formula; space group; expt.; theory; result
RbZn2(BO3)Br2; R32; -; DFT-r2SCAN; "V_zz(O) -6.32 ×10²¹ V/m²; η_Q(O) 0.91; magnitude of C_Q(O) 3.91 MHz; highest ν_NQR(O) 1.05 MHz; V_zz(Br) 20.8 ×10²¹ V/m²; η_Q(Br) 0.00"
rhombohedral Tl3AsSe3; R3m, no. 160; refractive index = 3.419 (at 2056 nm, in the basal plane, 300 K), refractive index = 3.155 (at 9917 nm, along c, 300 K); r²SCAN+rVV10 shifted to the HSE06 gap; "index of refraction at 589 nm for light polarized perpendicular to the c-axis 3.93; refractive index at 589 nm for light polarized along c 3.90"
rhombohedral Ti3InSe6; R-3, no. 148; -; r²SCAN+rVV10; "real relative permittivity (n² − k²) at 633 nm 2.7; imaginary permittivity ε″ at 633 nm 6.3"
tetragonal Al2HfSc9; P4/mmm, no. 123; -; DFT-r2SCAN; "magnitude of C_Q(Al) 1.75 MHz; highest ν_NQR(Al) 0.526 MHz"